Calculated properties

1. N₂H₄(ads) → 2 NH₂(ads) on Mo(321) with 7.2 preadsorbed Cl atoms per nm², lateral cell area: 1.11 nm²: optB88-vdW//rev-vdW-DF2 (remark: not checked against measurements) reaction energy for separately adsorbed reactants and products -2.65 eV
2. Si₄O₅N₂ in non-crystalline form, reaction Si-O + HCl → Si-Cl + H-O of one molecule with one Si-O bond, before reaction, with the molecule sitting by one 1.62 Å bond taken as typical, where the attacked silicon bonds to 3 O and 1 N and the departing oxygen bridges 2 Si at 124°: r2SCAN+rVV10 (remark: a learned potential made the glass) net Bader charge of the silicon atom under attack 3.24 e, AIM charge on the departing oxygen atom -1.63 e, Bader charge of the molecule-derived Cl -0.50 e, AIM charge on the hydrogen atom being transferred 0.42 e
3. Al(CH₃)₂ adsorbed on Al-terminated RuAl(100) carrying 2.5 preadsorbed C2H5C5H4 per nm², lateral cell area: 1.61 nm²: RPBE//rev-vdW-DF2 (remark: the same calculation in rev-vdW-DF2 missed its lab check on clean surfaces; the layer rearranges into a higher form than its reference, and a lower one may exist; an adsorbed state may be short-lived; the search may have missed a lower arrangement of the layer) E_f [reference phases: Al(s), CH₄(g), H₂(g)] 2.84 eV
4. cubic zinc monosulfide, lithium interstitial: DD-RSH-CAM nearest-neighbour Li–S distance, charge state +1 2.30 Å
5. rutile SnO2 in P42/mnm, Al on Sn's site next to N on O's site, charge -1, spin 1/2, about C2v symmetry, nucleus: O with 3 Sn at 2.05 to 2.07 Å, 3.22 Å from the atom with the most spin, mean of 2 alike: HSE06 ¹⁷O A_iso 2.62 MHz, A_dip(¹⁷O) (A∥ = A_iso + 2A_dip) 0.32 MHz, oxygen-17 quadrupole coupling constant (QCC) 6.34 MHz, asymmetry of the EFG tensor 0.22, spin density integrated over the atom's Voronoi cell -0.003 electrons, integrated p spin density inside the atomic PAW sphere -0.002 electrons
6. vanadium(III) nitride (VN) in P6̄m2, hexagonal, silicon diffusion via vacancies, substituting for V, as a complex with a vacant V site: RPBE on r2SCAN geometries (remark: the same calculation in r2SCAN missed its lab check; a structure wasn't relaxed in its final electronic state) Q at fixed vacancy concentration 1.89 eV
7. Ga vacancy near the Al₂O₃/As-terminated In₀.₅Ga₀.₅As(001) interface, 5.4 Å deep in In₀.₅Ga₀.₅As, measured from interface 1 (upper As-terminated (001) face of In₀.₅Ga₀.₅As against Al₂O₃), 4 As neighbours: HSE06 (remark: one site in one model) net spin moment, q = -3 0.00 Bohr magnetons, minimum As–As distance across the vacancy (q = -3) 3.44 Å
8. 180° ferroelectric domain wall parallel to (010) in the polar orthorhombic (Pca2_1) phase of Zr₀.₉₈₂Si₀.₀₁₈O₂, opposite tetragonal pattern on the two sides, polar layers in registry, local Pbca structure, one random alloy configuration, 168-site supercell: HSE06 on r2SCAN+rVV10 geometries (remark: not checked against measurements) wall energy 8 mJ/m²
9. interstitial C near the interface of amorphous HfO2 on amorphous InGaZn4O7, 4.3 Å into the amorphous HfO2 from interface 1, bonded to 3 O at charge +4, bonded to 1 Hf + 2 O at charge +2, Fermi level at the VBM of amorphous InGaZn4O7, against graphite: HISS (remark: one site in one model; not converged with the cell's size; not checked against measurements) formation energy (q = +2) -3.98 eV
10. cation–anion codoped Pca2₁ ZrO₂ (Sc on 6.25% of cation sites, H on 3.12% of anion sites), σ = 0, Zr₃₀Sc₂O₆₂H₂ SQS (one configuration), homogeneous P reversal through P4_2/nmc: r2SCAN+rVV10 volume per cation site (TS) 33.82 Å^3, calculated band-gap energy (at the transition state) 4.48 eV
11. bare AlN(10-10), surface N atom (bonded to N and 4 Al; 0.9 Å below the adsorbate-free surface's top heavy atom) beside reacted F2 (split into 2 × F (on Al)), coverage 1.08 per nm²: r2SCAN on r2SCAN+rVV10 geometries (remark: other products may be lower) Bader atomic charge q(N) in the electronic ground state -1.86 e, QTAIM charge of N in the presence of the core hole, including the hole's charge -1.45 e
12. amorphous indium gallium oxide with an atomic In:Ga ratio of 1:1, O atom (bonded to 1 In and 2 Ga; 3.89 Å from the defect) at interstitial H (charge +1; as a hydroxyl; nearest metals Ga at 2.5 Å, In at 2.6 Å, In at 2.9 Å, Ga at 3.1 Å and Ga at 3.2 Å): LAK on r2SCAN geometries (remark: such values missed their lab check; a learned potential made the glass) nuclear quadrupole coupling constant C_Q of ¹⁷O 4.26 MHz